According to SevenNet-0 (machine-learned potential), Ge3 Mn1 Ni4 (I4/mmm) has an elastic constant C11 of 120.7 GPa, an elastic constant C12 of 166.7 GPa, an elastic constant C13 of 142.3 GPa, an elastic constant C33 of 210.5 GPa and an elastic constant C44 of 41.18 GPa.
At the MACE-MPA-0 (machine-learned potential) level, Ba2 C6 Cd1 Os1 (Fm-3m) shows an elastic constant C11 of 84.80 GPa, an elastic constant C12 of 53.28 GPa and an elastic constant C44 of -15.06 GPa.
At the MACE-MPA-0 (machine-learned potential) level, Cd2 I1 Sb1 (R-3m) shows an elastic constant C11 of 39.30 GPa, an elastic constant C12 of 30.43 GPa, an elastic constant C13 of 20.11 GPa, an elastic constant C33 of 49.22 GPa and an elastic constant C44 of 3.28 GPa.
According to PET-OMat-S (machine-learned potential), Cu1 Ga1 N2 Rb1 (P-4m2) has an elastic constant C11 of 86.50 GPa, an elastic constant C12 of 36.50 GPa, an elastic constant C13 of 30.68 GPa, an elastic constant C33 of 80.56 GPa and an elastic constant C44 of -5.55 GPa.
According to PET-OMAD-S (machine-learned potential), T-YTaO4 (I41/a) (remark: doubtful: the cell is unstable against strain in DFT) has an elastic constant C11 of 243.1 GPa, an elastic constant C12 of 140.0 GPa, an elastic constant C13 of 63.86 GPa, an elastic constant C33 of 207.5 GPa and an elastic constant C44 of 25.43 GPa.
According to SevenNet-l3i5 (machine-learned potential), Ge2 Si1 (Fm-3m) has an elastic constant C11 of 63.77 GPa, an elastic constant C12 of 72.87 GPa and an elastic constant C44 of -47.59 GPa.
At the PET-OMAD-S (machine-learned potential) level, Cd1 In1 S4 Sb1 (I-4) shows an elastic constant C11 of 29.33 GPa, an elastic constant C12 of 26.44 GPa, an elastic constant C13 of 16.23 GPa, an elastic constant C33 of 29.18 GPa and an elastic constant C44 of -88.99 GPa.
According to SevenNet-l3i5 (machine-learned potential), Co1 Pd3 Si4 (P4mm) has an elastic constant C11 of 133.0 GPa, an elastic constant C12 of 149.4 GPa, an elastic constant C13 of 131.0 GPa, an elastic constant C33 of 240.8 GPa and an elastic constant C44 of 43.93 GPa.